Computed values

formula & space group & method & remark & result \\
\hline
Cu2CdSiS2Te2 & C2, monoclinic & r²SCAN & - & harmonic mean of the directional hole effective masses 0.299 m₀ \\
CuAgBi2O4 & C2/m & r²SCAN & doubtful & harmonic mean of the directional hole effective masses 2.486 m₀ \\
InAl4As4Sb & Imm2, orthorhombic & LDA & - & harmonic mean of the directional hole effective masses 0.185 m₀ \\
In2AlGaSe4 & C2 & GGA-PBEsol & doubtful: the gap is so narrow that the bands may be inverted & harmonic mean of the directional hole effective masses 0.594 m₀ \\
RbScTe2 & R-3m, rhombohedral & GGA-PBEsol & - & harmonic mean of the directional hole effective masses 0.267 m₀; shear modulus (VRH average) 19.29 GPa; isotropic Young's modulus in the Voigt–Reuss–Hill (VRH) scheme 48.38 GPa; elastic constant C11 59.10 GPa; elastic constant C12 17.16 GPa \\
La2YCuO6 & P2/m, monoclinic & r2SCAN+D3(BJ) & - & harmonic mean of the directional hole effective masses 2.310 m₀ \\
Na2AlInH8 & Amm2, orthorhombic & r²SCAN & doubtful & harmonic mean of the directional hole effective masses 1.503 m₀ \\
Ba2SrY4O9 & R3, rhombohedral & r²SCAN & doubtful & harmonic mean of the directional hole effective masses 2.464 m₀ \\
Li2Be2PAs & P-6m2, hexagonal & LDA & - & harmonic mean of the directional hole effective masses 0.379 m₀ \\
MgCd3SSe3 & R3m, rhombohedral & GGA-PBEsol & - & harmonic mean of the directional hole effective masses 0.263 m₀; shear modulus (VRH average) 15.71 GPa; isotropic Young's modulus in the Voigt–Reuss–Hill (VRH) scheme 42.86 GPa; elastic constant C11 79.03 GPa; elastic constant C12 42.11 GPa \\
RbK2F3 & Immm, orthorhombic & LDA & doubtful & harmonic mean of the directional hole effective masses 3.810 m₀ \\
In2Ga3P4Sb & Cm, monoclinic & r²SCAN & - & harmonic mean of the directional hole effective masses 0.169 m₀; maximum zone-centre vibrational frequency of the computational cell 363.8 cm⁻¹; energy relative to the composition-weighted average of In5P4Sb and Ga5P4Sb in their Cm forms 8.828 meV atom⁻¹ \\
CdMg2SeTe2 & I-4m2, tetragonal & TASK & - & harmonic mean of the directional hole effective masses 0.503 m₀ \\
Mg6S2Te3Se & P1, triclinic & HSE & doubtful & harmonic mean of the directional hole effective masses 0.756 m₀ \\
MgCd2HgS4 & I-42m, tetragonal & r²SCAN & - & harmonic mean of the directional hole effective masses 0.513 m₀ \\
Ca2TiPtO6 & I4/m & GGA-PBEsol & doubtful & harmonic mean of the directional hole effective masses 1.903 m₀ \\
AgCd2InS4 & I-42m, tetragonal & LDA & - & harmonic mean of the directional hole effective masses 0.189 m₀; shear modulus (VRH average) 17.49 GPa; isotropic Young's modulus in the Voigt–Reuss–Hill (VRH) scheme 48.22 GPa; elastic constant C11 79.02 GPa; elastic constant C12 59.87 GPa \\
Be2HgZnTe4 & P3m1, trigonal & MGGAC & - & harmonic mean of the directional hole effective masses 0.393 m₀ \\
MnCN2 & P-6m2, hexagonal & GGA-PBEsol & doubtful: the gap is so narrow that the bands may be inverted & harmonic mean of the directional hole effective masses 0.836 m₀ \\
ordered Ba0.25Ca0.75S & P4/mmm, tetragonal & LDA & - & harmonic mean of the directional hole effective masses 0.586 m₀; shear modulus (VRH average) 36.53 GPa; isotropic Young's modulus in the Voigt–Reuss–Hill (VRH) scheme 91.24 GPa; elastic constant C11 104.9 GPa; elastic constant C12 53.97 GPa \\
Pb5S4Se & R-3m & r2SCAN+rVV10 & doubtful & harmonic mean of the directional hole effective masses 0.135 m₀ \\
Mg3NBi & Pm-3m, cubic & LDA & - & harmonic mean of the directional hole effective masses 0.133 m₀; shear modulus (VRH average) 61.96 GPa; isotropic Young's modulus in the Voigt–Reuss–Hill (VRH) scheme 149.2 GPa; elastic constant C11 149.6 GPa; elastic constant C12 51.17 GPa \\
NaAl2S3I & Cm, monoclinic & LDA & doubtful & harmonic mean of the directional hole effective masses 0.739 m₀ \\
Ca2HfZrGe2O10 & P-1, triclinic & HLE17 & - & harmonic mean of the directional hole effective masses 3.748 m₀ \\